DFT results

PBE0-D3(BJ)//ωB97X-D3(BJ) gives the gas-phase dissociation NiMe → Ni + CH3 (remark: not checked against measurements; the double hybrid and the other functionals disagree) a D_0 of 2.41 eV.

rev-vdW-DF2 gives the dissociation of adsorbed HCOOH into adsorbed COOH and H on Ru(10-15) (remark: this method missed its lab check; the saddle is mainly another motion than the bond's breaking) a reaction barrier measured from the adsorbed reactant of 0.19 eV and a transition-state energy referenced to the vapour-phase reactant of -1.11 eV.

r2SCAN+rVV10 predicts that TaCl5 adsorbed on Si(100)-(2×1), with one F on each dimer atom (coverage 0.85 per nm², intact) has a net Bader charge of the adsorbate of 0.04 e and a VL shift upon adsorption of -0.34 eV.

DD-r2SCAN predicts that interstitial C in beta-Si3N4 (P63/m) (net spin 0 μB at charge +4 and 1 μB at charge +3) (remark: an unsure charge correction; such values missed their lab check) has a vertical emission energy for radiative electron capture at charge state +4 of 5.13 eV and a vertical optical transition energy for hole ionization at q = +4 of 1.82 eV.

rev-vdW-DF2//r2SCAN+rVV10 predicts that the removal of one surface atom as H2O(g) on initially bare bixbyite Y2O3(111), after adsorbing 6.2 HF per nm² (1.94 nm² cell) (remark: not checked against measurements; a rebuilt layer, which a real surface needn't reach; an upper bound) has a ΔE_rem (minimum over sites found, any ligands supplied by the surface) of 0.73 eV.

DFT-HSE06 gives a substitutional O dopant next to a lattice vacancy (OC–VC) in cubic diamond (carbon) (-2 charge state, spin-1, near-Cs symmetry) (remark: such values missed their lab check; not corrected for spin contamination) a ZFS parameter D (spin-spin only) of 3348 MHz and a spin-spin ZFS parameter abs(ESS) of 219 MHz.

LAK on r2SCAN geometries gives an In atom (bonded to 6 O; 3.51 Å from the defect) at an O vacancy holding one H (charge -1; as H on metal; the missing O was bonded to 1 In and 3 Ga; nearest metals Ga at 1.5 Å, Ga at 2.1 Å, Ga at 2.1 Å, In at 2.3 Å and In at 3.5 Å) in amorphous In-Ga-O with In:Ga = 1:5 (remark: such values missed their lab check, which had only other elements; a learned potential made the glass; metals trap two of the electrons, and in HSE06 such forms are almost never as stable as charge +1; the sign means little, as η is near 1) a ¹¹⁵In C_Q of -147 MHz.

CCSD(T)//ωB97X-D3(BJ) gives gaseous Au(CO) (name: carbonylgold) (remark: not checked against measurements) an IE_v of 7.90 eV, an adiabatic ionisation potential (AIP) of 7.53 eV, an EA_v of 1.45 eV, an adiabatic electron affinity (EA_a) of 1.82 eV and an anion vertical detachment energy of 2.29 eV.

PBE0-D3(BJ)//ωB97X-D3(BJ) gives the B(SiH₃)Cl + Cl⁺ + 2e⁻ channel in the electron ionization of gas-phase B(SiH₃)Cl₂ (remark: not checked against measurements) a thermochemical threshold at 0 K of 17.98 eV.

r2SCAN-D4//ωB97M-V predicts that the gas-phase reaction PH2Br → PH + HBr (remark: not checked against measurements; the products need a change of spin) has a HTS − H_reactants at 298 K, single step of 287.2 kJ mol⁻¹.

r2SCAN+rVV10 predicts that a free-standing (011) film of 8 cation layers cut from monoclinic (P21/c) Hf0.5Zr0.5O2 (Hf and Zr in alternate planes, with 1 × (O replaced by NH) on each face per 38 Å² cell) (remark: not checked against measurements) has a surface formation energy (mean of both faces, relative to the crystal and free NH3 and H2O at 0 K) of 2.32 J m⁻², an energy with respect to the bulk monoclinic (P21/c) phase and isolated NH₃ and H₂O molecules at 0 K of 679.9 meV per cation and an energy per O-to-NH exchange on the clean film by reaction with NH₃ and loss of H₂O (products minus reactants) of 1.009 eV.

r2SCAN+rVV10//rev-vdW-DF2 gives the reaction Ti(N(CH3)2)2(NH3)* → Ti(N(CH3)2)2* + NH3* on N/Ti-terminated TiN(100) (remark: this method puts whole depositions too far uphill) a reaction energy with each species adsorbed separately of 0.02 eV.

LAK on r2SCAN geometries predicts that an O atom (bonded to 2 In and 2 Ga at 1.98 to 2.19 Å) in amorphous oxide with a metal composition of In:Ga:Zn = 3:2:1 (defect-free, melt-quenched sample 1) (remark: such values missed their lab check; a learned potential made the glass) has a ¹⁷O quadrupolar coupling constant C_Q of 3.03 MHz.

a collision-limit estimate on ωB97M(2)//PBE0-D3(BJ) gives the gas-phase reaction Ir(C5Me5)(cod) → Ir(C5Me5) + cod (cod: 1,5-cyclooctadiene) (remark: not checked against measurements) a log10 of an upper bound on the high-pressure rate constant in s⁻¹ at 200 °C of -36.2, a log10 of an upper bound on the high-pressure rate constant in s⁻¹ at 300 °C of -26.1 and a log10 of an upper bound on the high-pressure rate constant in s⁻¹ at 400 °C of -19.0.

rev-vdW-DF2//r2SCAN+rVV10 predicts that atomic H adsorbed on a-Ta₂O₅ with 4.7 OH nm⁻² (coverage of 0.79 × 10¹⁴ cm⁻²) (remark: not checked against measurements; one small patch, and a learned potential made the glass; the surface is metastable, as it has a lower form) has a binding energy to the surface (negative if bound) of -1.71 eV and an Ead referenced to 0.5 H₂ of 0.72 eV.

r2SCAN+rVV10 gives the 180° domain wall on (010) in polar orthorhombic (Pca21) Hf0.964Y0.018Nb0.018O2 (with the tetragonal pattern reversed and the polar layers in register, which is locally Pbca, one random arrangement of 168 sites) a unit-cell edge a of a single domain of 5.234 Å, a lattice constant b (of a single domain) of 5.023 Å and a c-axis lattice parameter (single domain) of 5.048 Å.

PBE0-D3(BJ)//ωB97X-D3(BJ) gives the gas-phase dissociative ionization e⁻ + Ta(O)Me → TaMe⁺ + O + 2 e⁻ (remark: not checked against measurements) a thermochemical threshold at 0 K of 14.67 eV.

CCSD(T)//ωB97X-D3(BJ) gives gaseous Ni(PF3) (name: (trifluorophosphine)nickel) (remark: not checked against measurements) an EA_v of 0.75 eV.

DFT-PBEsol gives interfacial S in the Mo(110)/SiO₂(0001) coincidence interface (crystalline SiO₂, α-quartz structure, O-terminated) (1.19 nm² of interface per solute atom, surface cell ratio 17:6, relative rotation 4.7°, residual SiO₂ strain -0.9% / -4.3%) (remark: not checked against measurements; an idealized interface, with no sites tried inside the SiO2; the partner has distorted) a segregation energy at the preferred site with respect to the substitutional position in bulk Mo (negative = exothermic) of -2.20 eV.

DD-PBE0 on HSE06 geometries predicts that a F atom occupying an O lattice site (FO) in A-lanthanum sesquioxide (S = 1/2 center in the 0 charge state, on the O sublattice, 6-fold coordinated by La at 2.73 Å on average, pseudo-C_3v) (remark: this charge is never the stable one; the defect's images may have set the spin's place) has a combined contribution of all fluorine atoms to the net spin magnetisation of 0.02 electrons, a combined contribution of all lanthanum atoms to the net spin magnetisation of 0.50 electrons and a combined contribution of all oxygen atoms to the net spin magnetisation of 0.48 electrons.

r2SCAN with semicore states predicts that a Zn atom (bonded to 5 O at 1.90 to 2.29 Å) in amorphous oxide with a metal composition of In:Ga:Zn = 2:1:2 (defect-free, melt-quenched sample 4) (remark: such values missed their lab check; a learned potential made the glass) has a nuclear quadrupole coupling constant C_Q of ⁶⁷Zn of 16.1 MHz.

r2SCAN+rVV10 gives the band of the bend of OH bonded to two Ga (mixed with the bend of OH bonded to Ga; the 4th highest in wavenumber of 6 such; 2 modes per cell) on hydroxylated β-Ga₂O₃(010) bearing 5.8 terminal OH and 5.8 μ-OH per nm² (simulation cell of 1.4 nm²) (remark: such values missed their lab check in r2SCAN+rVV10; noisy force constants) a harmonic vibrational frequency (intensity-weighted average) of 1034 cm-1 and a vibrational wavenumber in the harmonic approximation with hydrogen exchanged for deuterium of 760 cm-1.

LAK on r2SCAN geometries predicts that InGaZnO4 (R3m) with Zr on 25% of the Ga sites (3.1×10²¹ cm⁻³) (crystal with Ga and Zn in separate layers, periodic array of neutral dopants, at the undoped r2SCAN lattice, no spin-orbit coupling) (remark: the same calculation in HSE06 missed its lab check) has an electron optical effective mass of 0.633 m0 and a ħω_p of 2.58 eV.

PBE0-D3(BJ)//ωB97X-D3(BJ) gives electron-impact dissociative attachment of YHCl₂ gas forming YCl₂ and H⁻ (remark: not checked against measurements) a thermochemical threshold at 0 K of 2.28 eV.

HSE06 on r2SCAN geometries gives an O atom (bonded to 1 In, 1 Ga and 1 Zn; 3.16 Å from the defect) at an O vacancy holding one H (charge -1; as H on metal; the missing O was bonded to 2 In and 2 Zn; nearest metals In at 2.0 Å, Zn at 2.0 Å, In at 2.5 Å, Zn at 2.8 Å and Ga at 3.6 Å) in amorphous InGaZnO₄ (remark: such values missed their lab check; a learned potential made the glass; it may ionize in a larger cell; metals trap two of the electrons, and in HSE06 such forms are almost never as stable as charge +1) a ¹⁷O quadrupolar coupling constant C_Q of 5.14 MHz.

HSE06 on r2SCAN geometries gives 3C-SiC (F-43m) with Ge on 3.7% of the C sites (1.8×10²¹ cm⁻³) (periodic array of neutral dopants, at the undoped r2SCAN lattice, no spin-orbit coupling) (remark: not checked against measurements; the valence band edge is ill-defined) a calculated mean height above the valence band edge of the impurity band in the forbidden gap of 0.58 eV, a calculated E_min − E_VBM for the impurity band in the gap of 0.15 eV, a calculated highest energy of the in-gap dopant band relative to the VB edge of 0.84 eV, an electron filling of the in-gap dopant band of 100 %, a Ge-projected weight of the in-gap impurity band of 27 % and a contribution of the atoms neighboring Ge to the in-gap impurity band of 20 %.

PBEsol on HSE06 geometries predicts that Os on Si's site in alpha-quartz SiO2 (P3221) (charge +1, spin 1/2, about C2 symmetry, nucleus: Os with 4 O at 1.80 to 1.83 Å, part of the defect and with the most spin) (remark: transition-metal guests' couplings missed their lab check; much of the isotropic part may be the PAW potential's error; the PAW potential made test molecules' isotropic parts too large; the orbital term is left out, and may be large; the isotropic part lacks core polarization) has a ¹⁸⁹Os isotropic hyperfine coupling constant of -311 MHz.

LAK on r2SCAN geometries gives an In atom (bonded to 5 O at 2.07 to 2.19 Å) in amorphous oxide with a metal composition of In:Ga:Zn = 1:3:2 (defect-free, melt-quenched sample 1) (remark: such values missed their lab check, which had only other elements; a learned potential made the glass; the sign means little, as η is near 1) a ¹¹⁵In C_Q of 217 MHz.

r2SCAN+rVV10 gives the reaction BuCHCH2 → C6H11* + H* (by C-H scission; BuCHCH2 = 1-hexene) on bare W(110) surface (supercell area of 1.13 nm²) (remark: not checked against measurements) a final-state energy with products adsorbed, relative to reactants at infinite separation of -2.88 eV.

PBE0-D3(BJ)//ωB97X-D3(BJ) gives the FeF₂(CO)⁻ + CO⁺ ion-pair channel of gas-phase FeF₂(CO)₂ under electron impact (remark: not checked against measurements) a thermochemical threshold at 0 K of 12.75 eV.

r2SCAN+rVV10 gives a C atom (in C7H9Ru; bonded to 3 H and C) of the adsorbed product of the step O-H* + Ru(EtCp)(dmpd) → O-Ru(EtCp)* + Hdmpd (dmpd = 2,4-dimethylpentadienyl) on hydroxylated monoclinic HfO2(-111), with 2.3 terminal OH and 2.3 bridging OH per nm² (coverage 0.76 per nm²) (remark: the product may have lower forms) a C-H bond distance of 1.09 Å, a carbon–carbon bond length of 1.52 Å and a z − z(top heavy atom of the adsorbate-free surface) of 1.7 Å.

r2SCAN + transition-state theory with r2SCAN vibrations predicts that a Si vacancy defect (VSi) in nickel disilicide (NiSi₂) (Fm-3m, #225) (remark: this method missed its lab check on diffusion in compounds) has a log10 of the defect diffusion coefficient in cm²/s at 300 °C of -13.6.